| formula | system | theory | remark | result |
|---|---|---|---|---|
| vacuum-separated HfO2 (101) slab containing 8 cation planes and constructed from the non-centrosymmetric orthorhombic structure (space group Pca2_1) | polar axis c, with 1 × (O replaced by 2 F) on each face per 36 Å² cell | r2SCAN+rVV10 | not checked against measurements; it may have no barrier to the lower form; only metastable; the k-mesh can miss a band edge | ionization energy (IE) of the surface toward which the polarization points 6.37 eV; ionisation energy at the polarisation's negative face 8.72 eV; electron affinity of the positive polar surface 3.00 eV; χ (P⁻ surface) 5.35 eV; calculated band gap (counting any surface states) 3.37 eV |
| a free-standing (001) film of 4 cation layers cut from polar orthorhombic (Pca21) Hf0.5Zr0.5O2 | polar axis c, Hf and Zr in alternate planes, with 2 × (O replaced by 2 F) on each face per 26 Å² cell, faces named by its polarization as cut | one-shot HSE06 on r2SCAN+rVV10 orbitals and geometries | not checked against measurements; the film left that phase as it relaxed, and what it became depends on the search; the k-mesh can miss a band edge | ionization energy (IE) of the surface toward which the polarization points 8.60 eV; ionisation energy at the polarisation's negative face 8.60 eV; electron affinity of the positive polar surface 2.78 eV; χ (P⁻ surface) 2.78 eV; calculated band gap (counting any surface states) 5.82 eV |
| vacuum-separated ZrO2 (110) slab containing 3 cation planes and constructed from the cubic structure (space group Fm-3m) | bare, held to its symmetry | one-shot HSE06 on r2SCAN+rVV10 orbitals and geometries | not checked against measurements; keeps its phase only while its symmetry is held; the k-mesh can miss a band edge | IP (average of both sides) 5.19 eV; Eea averaged over the two sides 1.44 eV; calculated band gap (counting any surface states) 3.75 eV |